crystal & space group & system & method & remark & result \\
\hline
Li2BaMnV2O8 & P-3 & - & Boltzmann equation in r2SCAN+U & without scattering by spins & r2SCAN+U anisotropy ratio (max/min) of the lattice thermal conductivity at 300 K 1.15; lowest directional κ$_L$ at 300 K (r²SCAN+U) 2.81 W/(m·K); average lattice thermal conductivity at 300 K from the Boltzmann transport equation with r2SCAN+U 3.10 W/(m·K) \\
SnTe$_5$(001) surface & P2/m & - & r²SCAN & - & E$_{vac}$ − E$_F$ 4.74 eV \\
Ho$_2$MgO$_6$Ti & P2$_1$/c & - & r²SCAN & 4f moments left out & net spin moment 0.00 μB per atom \\
LuO$_9$Ta$_3$ & P2$_1$/m & - & MPB, on r2SCAN with the gap of HSE06 & - & minimum wavelength for anomalous GVD in a waveguide 613 nm \\
MgZn3O4 & Cm & - & a fit to the RPA's screening (on r2SCAN's bands) & - & inverse screening length μ 1.39 Å⁻¹ \\
Mg2ZnO3 & Immm & temperature: 300 & r²SCAN & - & relative weight of four-phonon processes in the scattering of heat-conducting phonons at 300 K (r2SCAN Boltzmann transport) 10.1 %; phonon mean free path at 50% cumulative lattice thermal conductivity at 300 K (BTE, r2SCAN) 200.5 nm \\
hafnium oxysulfide & P2$_1$3 & - & HSE & - & calculated energy band gap 4.01 eV \\
Ge$_2$Ni$_4$Y(101) surface & Pnma & nonmagnetic calculation & r²SCAN & - & E$_{vac}$ − E$_F$ 4.13 eV \\